First-principles data

When a Pb substitutional on Si (PbSi) (site 1 of 4) in Si2CGe [Pmc21, No. 26] (sublattice concentration 1/16) is calculated with HSE06 (remark: doubtful: it includes the strain energy of another functional's geometry), the energy of substitution is 2.28 eV. We ran vdW-DF-C09 on a Mg substitutional on Ag (MgAg) in AgBa5 [P4/mmm, No. 123] (sublattice concentration 1/4) (remark: doubtful: it includes the strain energy of another functional's geometry) and found that its energy of substitution is 0.42 eV. When a C substitutional on N (CN) (next to 3 In, 1 Sc and 2 Y) in InScYN3 [P2/m, No. 10] (sublattice concentration 1/12) is calculated with r²SCAN+D3(BJ)-ATM, the energy of substitution is 3.70 eV. When W substituting for Mg in bridgmanite (MgSiO3) [Pnma] (1 in 8) is calculated with mBEEF (remark: doubtful: it includes the strain energy of another functional's geometry), the energy of substitution is 8.64 eV.